r2SCAN+rVV10 gives initially bare Ge(100), with buckled dimers (p(2×2)), after adsorbing 6.3 I per nm² (1.28 nm² cell) (remark: from a provisional projection) a mean I-Ge ICOHP (added I bonded to 1 Ge) of -5.21 eV and a mean I-Ge bond order ICOBI (added I bonded to 1 Ge) of 0.97.